Calculated properties

The Na interstitial in cubic La2O3 (chemical potentials referenced to the elemental phases) was studied in r2SCAN with HSE06 band edges (remark: a lower state may be missing; not checked against measurements), where its formation energy with Fermi level in mid gap equals -0.07 eV and its most stable charge with Fermi level in mid gap equals 1 e.
N on Se's site in MgZnSe2 (P-4m2) (an ordered alloy, with the pure elements as reservoirs) was studied in HSE06 (remark: a lower state may be missing; not checked against measurements), where its formation energy with Fermi level in mid gap equals 2.65 eV, its most stable charge with Fermi level in mid gap equals -1 e, its formation energy with Fermi level at valence band top (charge +1) equals 3.35 eV and its formation energy with Fermi level at valence band top (charge -1) equals 4.12 eV.
Within HSE06, Ti incorporated on the As sublattice in α-As2Te3 (Wyckoff position 4i, 6-fold coordinated by Te at 2.87 Å on average, Δμi = 0 for all elements (elemental references)) (remark: a hybrid suits this metal reservoir poorly; not checked against measurements) is found to have a formation energy with Fermi level in mid gap of -2.33 eV, a most stable charge with Fermi level in mid gap of 0.00 e, a formation energy with Fermi level at valence band top (charge +1) of -2.65 eV and a formation energy with Fermi level at valence band top (charge 0) of -2.33 eV.
Ge incorporated on the Ga sublattice in Al3GaP4 (P-43m) (ordered compound, μi set to the pure elements) was studied in HSE06 (remark: not checked against measurements), where its formation energy with Fermi level in mid gap equals 1.00 eV, its most stable charge with Fermi level in mid gap equals 1 e, its formation energy with Fermi level at valence band top (charge +1) equals -0.15 eV and its formation energy with Fermi level at valence band top (charge 0) equals 1.98 eV.
Within rev-vdW-DF2 with HSE06 band edges, Be on Mg's site in Mg3CdTe4 (P-43m) (an ordered alloy, with the pure elements as reservoirs) (remark: not checked against measurements) is found to have a formation energy with Fermi level in mid gap of 1.24 eV and a most stable charge with Fermi level in mid gap of 0.00 e.
Re incorporated on the Ga sublattice in luzonite AlGa3As4 (P-43m) (ordered compound, μi set to the pure elements) was studied in HSE06 (remark: a hybrid suits this metal reservoir poorly; not checked against measurements), where its formation energy with Fermi level in mid gap equals 3.29 eV, its most stable charge with Fermi level in mid gap equals 0.00 e, its formation energy with Fermi level at valence band top (charge +1) equals 2.86 eV, its formation energy with Fermi level at valence band top (charge 0) equals 3.29 eV and its formation energy with Fermi level at valence band top (charge -1) equals 4.95 eV.
Ag incorporated on the Li sublattice in rhombohedral NbLiO3 (R3c) (chemical potentials referenced to the elemental phases) was studied in HSE06 (remark: not checked against measurements), where its formation energy with Fermi level in mid gap equals 4.18 eV, its most stable charge with Fermi level in mid gap equals 0.00 e, its formation energy with Fermi level at valence band top (charge +4) equals -1.22 eV, its formation energy with Fermi level at valence band top (charge +3) equals -0.23 eV, its formation energy with Fermi level at valence band top (charge +2) equals 0.85 eV and its formation energy with Fermi level at valence band top (charge +1) equals 2.42 eV.
Within rev-vdW-DF2 with HSE06 band edges, K incorporated on the Cd sublattice in hexagonal CdS (chemical potentials referenced to the elemental phases) (remark: not converged with the cell's size; not checked against measurements) is found to have a formation energy with Fermi level in mid gap of 0.69 eV and a most stable charge with Fermi level in mid gap of -1 e.
Li incorporated on the In sublattice in InSb (chemical potentials referenced to the elemental phases) was studied in r2SCAN+rVV10 with HSE06 band edges (remark: an unsure finite-size correction; not checked against measurements), where its formation energy with Fermi level in mid gap equals 0.87 eV and its most stable charge with Fermi level in mid gap equals -2 e.
La on Al's site in InAl3P4 (P-43m) (an ordered alloy, with the pure elements as reservoirs) was studied in r2SCAN with HSE06 band edges (remark: not converged with the cell's size; not checked against measurements), where its formation energy with Fermi level in mid gap equals 0.24 eV and its most stable charge with Fermi level in mid gap equals 0.00 e.
Within r2SCAN with HSE06 band edges, Pt incorporated on the Zr sublattice in ZrHfO4 (P2_1) (ordered compound, μi set to the pure elements) (remark: not checked against measurements) is found to have a formation energy with Fermi level in mid gap of 10.56 eV and a most stable charge with Fermi level in mid gap of -1 e.
The As interstitial in Bi3SbTe6 (R-3m) (ordered alloy, under the most favorable growth conditions for the defect, Δμ_As = 0 eV relative to the elemental phase) was studied in r2SCAN+rVV10 with HSE06 band edges (remark: a lower state may be missing; not checked against measurements), where its formation energy with Fermi level in mid gap equals 1.74 eV.